First-principles data

Q: What does r2SCAN, without spin-orbit coupling, averaged at 300 K, over all directions give for In2Ba3O5F2 (space group I4/mmm, No. 139)?
A: The average effective mass of holes is 0.83 m_0.

Task: estimate the DFT (r2SCAN) result for the (10-13) surface of Zr3N (space group P63/mmc).
Answer: work function Φ 3.88 eV

Task: estimate the r2SCANh result for Sn4Ga7Mg4BiN16 (space group I-4, No. 82).
Answer: magnetization M 0.00 μB per atom

Q: What does DFT (r2SCAN) give for the (111) surface plane of intermetallic Sm2ErGa2 (space group P4/mbm, No. 127)?
A: The surface energy γ is 1.26 J m⁻².

Task: estimate the r2SCAN+rVV10 result for the (11-26) surface plane of MnVTe3 (manganese vanadium telluride) (space group R-3, No. 148).
Answer: surface energy γ 0.47 J m⁻²

Task: estimate the DFT (r2SCAN) result for Hf15TiO32 (hafnium titanium oxide) (space group Cm, No. 8).
Answer: E_form -3.64 eV atom⁻¹

Task: estimate the HSE06 with spin-orbit coupling result for Bi3SbS6 (space group Pmc21, No. 26).
Answer: Eg,dir − Eg (HSE06+SOC) 0.04 eV and Eg(HSE06) − Eg(HSE06+SOC) 0.43 eV

Task: estimate the DFT (r2SCAN) result for Ti6CN5 (space group C2/m).
Answer: mean atomic volume 9.6 Å^3/atom